Computed values

| Crystal | Symmetry | Case | Theory | Remark | Result |
|---|---|---|---|---|---|
| Ru2LaSi2N | I4/mmm, #139 | - | DFT-LDA | - | volume 15.5 Å3/atom |
| ordered Sn0.25Si0.25Ge0.5 | P3m1, #156 | - | r2SCAN meta-GGA | - | E_form 0.09 eV/atom |
| gallium vanadate (GaVO4) | I-4, #82 | P = 4 GPa | DFT (PBEsol) | doubtful: it relaxed to a cell whose proportions differ from the given one's by over 8%; without LO-TO splitting | maximum zone-center phonon frequency (no LO-TO splitting) 895 cm⁻¹ |
| Ga5InB2P8 | R3m, #160 | - | r2SCAN meta-GGA | - | E_form -0.27 eV/atom |
| Cu2Ni | P-62m, #189 | - | r²SCAN+rVV10 | - | E_form 0.10 eV/atom |
| Al5In2As4P3 | R3m, #160 | - | DFT (PBEsol) | - | bulk modulus K 72 GPa |
| lanthanum chromite (LaCrO3) | R-3c, #167 | - | r2SCAN meta-GGA | not the ground state | lowest zone-center optical phonon frequency (negative if imaginary) 49.36 cm⁻¹ |
| ordered CdS0.25Se0.75 | Cm, #8 | - | r2SCAN meta-GGA | - | lowest zone-center optical phonon frequency (negative if imaginary) 34.72 cm⁻¹ |